Formula, Symmetry, System, Theory, Remark, Result
gaseous HfH3I, -, -, ωB97X-D3(BJ), -, dipole moment 0.13 D
untwisted (0°) GaSe bilayer with AbbA BccB interlayer registry, -, "biaxially strained by -2%, stacking written from the bottom layer up, anion sites capitalized", rev-vdW-DF2, not checked against measurements, absolute VBM position (referenced to the vacuum above) -5.776 eV; CBM vs. vacuum (top surface) -3.958 eV
zinc-blende AlAs, F-43m, "Ti incorporated on the Al sublattice, most stable geometry for each charge state", hybrid DFT (HSE06), not checked against measurements, "ε(1-/0) − E_v 1.68 eV; d(E_T − E_V)/dp, 0/-1 level 22 meV/GPa; shift per unit pressure of the (0/-1) trap depth measured from the conduction band edge, E_C − E_T -43 meV/GPa"
single interstitial Co atom in a-In2O3, -, averaged over cells with only the lowest-energy site of each counted, DD-PBE0 on r2SCAN geometries, "not checked against measurements; a learned potential made the glass; charge or spin leaves the guest in some cells; an electronic state is unsure; a charge between them is left out, as it didn't stay on the guest", ε(1-/3+) − E_v 2.49 eV